{"compound": "ScVB₂O₆", "space_group": "R3̄", "method": "DFT (r2SCAN)", "net spin moment [μB/atom]": 0.20}
{"compound": "Fe₂NiAlC", "space_group": "P4/mmm", "method": "MS-PBEl", "net spin moment [μB/atom]": 0.45}
{"compound": "La2RuAlO6", "space_group": "R-3", "method": "DFT (LDA)", "net spin moment [μB/atom]": 0.10}
{"compound": "GdGa₂Sb", "space_group": "P4/mmm", "method": "r2SCAN+SOC", "net spin moment [μB/atom]": 1.75}
{"compound": "MgMnMo₂O₈", "space_group": "P2", "system": "-0.5% (010) biaxial strain", "method": "hybrid DFT (HSE06)", "net spin moment [μB/atom]": 0.42}
{"compound": "Ni7Si", "space_group": "Fm-3m", "method": "SOGGA", "net spin moment [μB/atom]": 0.30}
{"compound": "Fe₂GaSi", "space_group": "P4/mmm", "method": "MS-B86bl", "net spin moment [μB/atom]": 0.00}
{"compound": "Mo2Ta2S3Te5", "space_group": "P3m1", "system": "on the lattice of Mo2V2S3Te5", "method": "rVV10", "net spin moment [μB/atom]": 0.09}
{"compound": "MoTiTe₄", "space_group": "P2/m", "system": "fixed HfTiTe₄ cell", "method": "rev-vdW-DF2", "net spin moment [μB/atom]": 0.08}
{"compound": "B2 FeCo", "space_group": "Pm-3m", "method": "SCAN+rVV10", "net spin moment [μB/atom]": 2.38, "measured": "saturation moment per atom 2.35 μB (CuZn type, 0 K, ordered state)"}
{"compound": "Ti₂CrCN₂", "space_group": "Fmm2", "system": "under 4 GPa", "method": "DFT (r2SCAN)", "net spin moment [μB/atom]": 0.00}
{"compound": "VZrPt₂S₈", "space_group": "P3m1", "method": "optPBE-vdW", "net spin moment [μB/atom]": 0.09}
{"compound": "MnNF", "space_group": "Pmn21", "system": "at 8 GPa", "method": "DFT-PBEsol", "remark": "doubtful: it relaxed to a cell whose proportions differ from the given one's by over 8%", "net spin moment [μB/atom]": 0.00}
{"compound": "ScFe₂Ga₄", "space_group": "I4/mmm", "system": "under 4 GPa", "method": "MS1", "net spin moment [μB/atom]": 0.53}
{"compound": "H₄NiO₂I₂", "space_group": "Pmna", "system": "under 2.5 GPa", "method": "rev-vdW-DF2", "net spin moment [μB/atom]": 0.22}
{"compound": "Fe₅Pt₃", "space_group": "I4̄m2", "system": "under 3 GPa", "method": "MS1", "net spin moment [μB/atom]": 1.94}
{"compound": "Ti₃VCrN₅", "space_group": "R3m", "method": "DFT-PBEsol", "net spin moment [μB/atom]": 0.20}
{"compound": "NpAlGa", "space_group": "P6/mmm", "system": "+2.4% (0001) biaxial strain", "method": "PBEsol+SOC", "net spin moment [μB/atom]": 1.06}
{"compound": "Mn₂Ir₂Co₂GaSi", "space_group": "P4̄m2", "method": "hybrid DFT (HSE06)", "net spin moment [μB/atom]": 1.20}
{"compound": "Ru₆Cu₂IrCo₆", "space_group": "Cm", "system": "+0.8% [001] uniaxial strain", "method": "DFT (r2SCAN)", "remark": "not the ground state", "net spin moment [μB/atom]": 1.14}
{"compound": "K₂MoOCl₅", "space_group": "I4mm", "system": "-2% [100] uniaxial strain", "method": "revTPSS", "net spin moment [μB/atom]": 0.11}
{"compound": "Cr₂Co₃Ir₃", "space_group": "Fmmm", "system": "+2.25% uniaxial deformation along [100], cell otherwise fixed", "method": "DFT-PBEsol", "remark": "doubtful", "net spin moment [μB/atom]": 0.04}
{"compound": "H₂Mn₂O₃", "space_group": "P3̄m1", "method": "sX-LDA", "remark": "not the ground state", "net spin moment [μB/atom]": 1.43}
{"compound": "V₃Mn₂ReCo₃Pt₃", "space_group": "P1̄", "method": "DFT (r2SCAN)", "remark": "doubtful", "net spin moment [μB/atom]": 0.60}